* In2O3 (Ia-3) doped with aluminum to 9.5×10²⁰ cm⁻³ (3.12% of the indium sites), neutral dopant in a periodic supercell, site coordinated by 6 O, undoped r2SCAN lattice parameters, site symmetry -3, without SOC: HSE06 on r2SCAN geometries (remark: not checked against measurements; another form is close in energy, and other methods may prefer it) VBM shift upon doping, with host-core alignment 0.027 eV, spectral weight retained by the valence band edge 93 %, aluminum character of the valence band edge 0.1 %, doping-induced conduction band edge shift (aligned at the host cores) 0.020 eV, unfolded spectral weight of the conduction band minimum 100 %, Al contribution to the conduction band minimum 0.8 %
* clean Mo(110) surface, reaction MoCl5 → MoCl4* + Cl* at a full inhibitor layer of pyridine (bound by pyridine → C5H4N* + ½ H2; 4.6 per nm²), less one molecule per cell,, at a gas pressure of 10 Pa, in a 1.54 nm² simulation cell: transition-state theory on r2SCAN+rVV10 (remark: not checked against measurements; an upper limit; with estimated vibrations) decadic logarithm of the reaction probability per incident molecule at 400 °C 0.0